Computed values

Task: estimate the RPBE result for a sheet of chromium(III) chloride.
Answer: magnetic moment 0.75 Bohr magnetons per atom

Task: estimate the GGA-PBE result for CeRhIn5 (P4/mmm, #123) (-3.6% (001) biaxial strain).
Answer: magnetic moment 0.12 Bohr magnetons per atom

Task: estimate the rev-vdW-DF2 result for WReS4 (P-6m2, #187) (2 GPa).
Answer: magnetic moment 0.00 Bohr magnetons per atom

Task: estimate the GGA-PBEsol result for vanadium carbide (P-6m2, #187) (+2% (0001) biaxial strain).
Answer: magnetic moment 0.29 Bohr magnetons per atom